{"formula": "hexagonal Sc2Zr2Al3", "sg": "P6/mmm, hexagonal", "xc": "GGA-PBE", "remark": "doubtful: it includes the strain energy of another functional's geometry", "enthalpy of formation [eV per atom]": -0.41}
{"formula": "ScAl2P2As", "sg": "P-6m2", "xc": "PBE+D3(BJ)", "enthalpy of formation [eV per atom]": -0.33}
{"formula": "monoclinic Sc2Bi2As3Cl3", "sg": "C2/m, monoclinic", "xc": "PBE+D3(BJ)", "enthalpy of formation [eV per atom]": -0.98}
{"formula": "tetragonal CsPbClBr2", "sg": "P4/mmm, tetragonal", "xc": "PET-OMAD-S (machine-learned potential)", "enthalpy of formation [eV per atom]": -1.43}